First-principles data

Within DFT (r2SCAN), cleavage through a sheet of Al on Si sites in the (111) plane of Si (space group Fd-3m) (1.95 Al per nm² or 1 per 4 primitive cells of the plane, neutral cell, cut between atomic planes 2.36 Å apart) (remark: on a k-mesh that may miss the band edges) is found to have a computed band-gap energy at an unrelaxed cleavage opening of 0.25 Å of 0.00 eV, a computed band-gap energy at an unrelaxed cleavage opening of 0.45 Å of 0.00 eV, a computed band-gap energy at an unrelaxed cleavage opening of 0.6 Å of 0.00 eV, a computed band-gap energy at an unrelaxed cleavage opening of 0.65 Å of 0.00 eV, a computed band-gap energy at an unrelaxed cleavage opening of 0.9 Å of 0.00 eV and a computed band-gap energy at an unrelaxed cleavage opening of 1.4 Å of 0.00 eV.